Calculated properties

crystal  symmetry  system  functional  result
BiAsO3  No. 14  at 300 kelvin  r2SCAN+rVV10  Λ_median of heat-carrying phonons 13 nm; thermal-conductivity-weighted median phonon group velocity 1.7 km s⁻¹; median heat-carrier lifetime 7.7 ps
MgPtTeO6  No. 102  at 600 kelvin  DFT (r2SCAN)  lattice thermal conductivity 12 W m⁻¹ K⁻¹; lattice thermal conductivity without isotope scattering 12 W m⁻¹ K⁻¹; κ_L at 100 nm grain size 7.5 W m⁻¹ K⁻¹; lattice thermal diffusivity 3.4 mm²/s; volumetric specific heat at constant volume 3.45 MJ/(m³ K); heat-capacity-weighted anharmonic linewidth-to-frequency ratio in percent 1.7